Computed values

With r2SCAN, we obtain for Bi2 Ca1 Te4 in R-3m an energy separation between the CBM and the opposite-spin conduction band edge of 0.00 eV, an energy of the next band above the CBM at the same k-point, relative to the CBM of 0.22 eV, a minimum splitting between the top two valence bands near the VBM of 0.71 eV, a lowest hole effective mass in any crystal direction of 0.21 m_e, a mh* along the heaviest direction of 1.17 m_e and an abs(Ev↑ − Ev↓) of 0.00 eV.
With r2SCAN, we obtain for In1 Te3 in Im-3 a magnetization M of 0.00 μ_B/atom.
Calculations on O16 Rh3 Ru1 Sr8 in I-4 with r2SCAN (remark: the magnetic order is undecided) yield a largest atom-resolved magnetic moment of 1.39 μB, a saturation magnetization of 0.15 T, an absolute value of the spin polarization at EF of 56 % and an E(lowest non-FM order) − E(FM) of -1 meV per magnetic atom.
With r2SCAN, we obtain for Ag1 Si1 Tm1 in P-62m a bulk modulus K of 101 GPa.